{"compound": "Zr2STe2Se", "space_group": "Cm", "method": "DFT (LDA)", "remark": "doubtful: it includes the strain energy of another functional's geometry", "ΔE_mix vs. Cm Zr2SSe3 and Cm Zr2STe3 [meV atom⁻¹]": -1.219}